When orthorhombic AgGaSTe (I2_12_12_1, #24) is calculated with HSE06, the formation energy is -0.48 eV/atom.
When a two-dimensional (2D) nanosheet of monoclinic Sn3S4Se2 (C2/m, #12) (1 layer) is calculated with LDA, the formation energy is -0.38 eV/atom.
When La2Ni2In (P4/mbm) is calculated with PET-OMat-S (machine-learned potential), the formation energy is -0.45 eV/atom.
When monoclinic GaAl2N3 (Cc, #9) is calculated with WC (remark: doubtful: it includes the strain energy of another functional's geometry), the formation energy is -1.13 eV/atom.